Calculated properties

α-cristobalite SiO<sub>2</sub>(101) surface with 4.9 single silanol groups per nm², O atom (in C3H9O3Si; bonded to H and O; accepting an H bond from O, donating an H bond to O) of the adsorbed product of the step O-SiMe3* + O3 → O-SiMe2(CH2-OOOH)* (earlier: SiMe3(NMe2) binds at O-H and loses NMe2 as HNMe2), at a coverage of 0.61/nm² by r2SCAN+rVV10 (remark: the product may have lower forms) => d_O-H 0.98 angstrom, r(O-O) 1.42 angstrom, H-to-acceptor distance in the hydrogen bond received from oxygen 1.92 angstrom, H···A contact length of the donated hydrogen bond (A = O) 2.17 angstrom, height along the surface normal, measured from the adsorbate-free slab's topmost heavy atom 1.5 angstrom